Calculated properties

compound	space group	case	theory	remark	result
NbWMo3	I4mm, tetragonal	(110) facet, 8.9 Å slab	PBEsol	-	density of states within about 0.2 eV of the Fermi level 0.789 states/eV per atom
CuIn6Sb2	P-62m, hexagonal	(10-10) facet, 20.4 Å slab	LDA	-	work function 4.2 eV
GdPdSb	-	film, in (10-10) orientation,, ≈8 Å thick, Pd → Au substitution at the outermost Pd sites	r²SCAN	-	work function 4.7 eV
CaCu2O3	Pmmn	Sc substituting for Ca, 1 in 8	OFR2	doubtful: it includes the strain energy of another functional's geometry	substitution energy -1.8 eV
Y2PtTe	R-3m, rhombohedral	-	PBEsol	-	density of states within about 0.2 eV of the Fermi level 0.574 states/eV per atom; mean Fermi velocity 3.568 10⁵ m/s
SrSn2As2	R-3m, rhombohedral	(11-20) facet, 4.2 Å slab	HSE06	-	calculated band gap 0.4 eV
Nb3Rh7	P-1	neutral N interstitial, 30-atom cell	PBEsol	-	density of states within about 0.4 eV of the Fermi level 0.664 states/eV per atom
HfVO4	P21/c, monoclinic	-	PBEsol	-	lowest optical phonon at the zone centre (negative if imaginary) -55.82 cm⁻¹